| formula | system | method | quadrupole coupling constant e²qQ/h of ⁷⁵As [MHz] | atomic spin population (Voronoi partitioning) [electrons] |
|---|---|---|---|---|
| ZB gallium(III) arsenide | Si-vacancy pair (Si_Ga–V_Ga), charge -1, spin 1/2, about C1 symmetry, nucleus: As with 4 Ga at 2.46 to 2.50 Å, 4.08 Å from the atom with the most spin | DD-PBE0 on HSE06 geometries | 16.5 | 0.044 |